Calculations on C on O's site next to a vacancy of O in HfO2 (space group Pca21) (charge +2, at a 3-fold site of O, C1 symmetry) with HSE06 at r²SCAN's lattice yield a length of the defect's C-O bond of 1.495 Å.
With HSE06 at r²SCAN's lattice, we obtain for the C_O-Ti_In associate in bixbyite diindium trioxide (q = +2, point group C1) a length of the defect's C-O bond of 1.365 Å.